a Si vacancy with added 4 H near the interface of SiO2 on 4H-SiC(11-20) (2.3 Å into the 4H-SiC from interface 1) was studied in DFT (r2SCAN) (remark: one site in one model; this method missed its lab check), where its C-H bond length (charge state 0) equals 1.078 Å, its harmonic C-H stretch wavenumber (charge state 0) equals 3222 cm-1, its anharmonic C-H stretch wavenumber (charge state 0) equals 3111 cm-1, its harmonic C-D stretch wavenumber (charge state 0) equals 2365 cm-1 and its anharmonic C-D stretch wavenumber (charge state 0) equals 2305 cm-1.